Within DFT (r2SCAN), a neutral hydrogen interstitial (H(i)) in In4 O3 Te3 in P1, #1 (30-atom cell) is found to have a maximum host-atom displacement of 0.513 Å.

Within DFT (r2SCAN), a neutral lithium interstitial (Li(i)) in C4 Nb1 Si3 in P3m1, #156 (32-atom cell) is found to have a maximum host-atom displacement of 0.142 Å.

Within r2SCAN+D3(BJ), a neutral hydrogen interstitial (H(i)) in Mo3 S7 Te1 W1 in P3m1, #156 (36-atom cell) is found to have a maximum host-atom displacement of 0.059 Å.

The neutral barium self-interstitial (Ba(i)) in As2 Ba2 Se5 in P21, #4 (36-atom cell) was studied in DFT-PBE, where its maximum host-atom displacement equals 0.605 Å.

Within DFT-PBE, a neutral boron interstitial (B(i)) in niobium diarsenide in C2/m, #12 (36-atom cell) is found to have a maximum host-atom displacement of 0.383 Å.

A neutral S interstitial in Sr4Se3S in Pm-3m (32-atom cell) was studied in DFT (r2SCAN), where its maximum host-atom displacement equals 0.998 Å.

Within DFT (r2SCAN), the neutral potassium self-interstitial (K(i)) in Cl2 K1 Na1 in P4/mmm, #123 (32-atom cell) is found to have a maximum host-atom displacement of 0.991 Å.

A neutral H interstitial in BiAsO4 in P21/c (24-atom cell) was studied in DFT (r2SCAN), where its maximum host-atom displacement equals 0.540 Å.

A neutral lithium interstitial (Li(i)) in Mg1 O2 Zn1 in R-3m, #166 (28-atom cell) was studied in DFT-PBEsol, where its maximum host-atom displacement equals 0.335 Å.

A neutral fluorine interstitial (F(i)) in Ge7 Pb1 in P3m1, #156 (32-atom cell) was studied in DFT-PBE, where its maximum host-atom displacement equals 0.971 Å.

Within DFT (r2SCAN), a neutral Ge interstitial in GeSi9 in Cm (30-atom cell) is found to have a maximum host-atom displacement of 0.199 Å.

Within DFT-PBEsol, a neutral hydrogen interstitial (H(i)) in Ge1 O4 Si1 in Pc, #7 (24-atom cell) is found to have a maximum host-atom displacement of 0.554 Å.

Within DFT (r2SCAN), a neutral hydrogen interstitial (H(i)) in Na1 S2 Yb1 in R-3m, #166 (28-atom cell) is found to have a maximum host-atom displacement of 0.122 Å.

Within DFT-PBE, a neutral N interstitial in HfTa3C4 in R-3m (under +3% of biaxial strain in the (111) plane, 32-atom cell) is found to have a maximum host-atom displacement of 0.458 Å.

The neutral nitrogen self-interstitial (N(i)) in C1 Hf1 N3 Zr3 in R3m, #160 (32-atom cell) was studied in DFT (r2SCAN), where its maximum host-atom displacement equals 0.159 Å.

Within PBE+D3(BJ), the neutral tin self-interstitial (Sn(i)) in Hf1 S2 Se2 Sn1 in P2/m, #10 (24-atom cell) is found to have a maximum host-atom displacement of 0.447 Å.

Within DFT-PBEsol, the neutral cadmium self-interstitial (Cd(i)) in cadmium(II) telluride in P3m1, #156 (36-atom cell) is found to have a maximum host-atom displacement of 0.131 Å.

A neutral fluorine interstitial (F(i)) in rhodochrosite (manganous carbonate) in R-3c, #167 (40-atom cell) was studied in DFT (r2SCAN), where its maximum host-atom displacement equals 1.352 Å.

A neutral copper interstitial (Cu(i)) in rocksalt silver monobromide (32-atom cell) was studied in DFT-PBEsol, where its maximum host-atom displacement equals 0.207 Å.

Within DFT-PBEsol, a neutral Zr interstitial in Hf2ZrTiO8 in Pm (24-atom cell) is found to have a maximum host-atom displacement of 0.689 Å.

A neutral O interstitial in SrPt2 in Fd-3m (24-atom cell) was studied in DFT-PBE, where its maximum host-atom displacement equals 0.354 Å.

Within DFT-PBEsol, a neutral H interstitial in 2H-AuAlO2 in P63/mmc (32-atom cell) is found to have a maximum host-atom displacement of 0.086 Å.

Within DFT-PBEsol, a neutral hydrogen interstitial (H(i)) in In1 Na1 Se2 in R-3m, #166 (28-atom cell) is found to have a maximum host-atom displacement of 0.356 Å.

Within DFT-PBEsol, a neutral xenon interstitial (Xe(i)) in Hf1 O5 W1 in Pmc21, #26 (28-atom cell) is found to have a maximum host-atom displacement of 0.532 Å.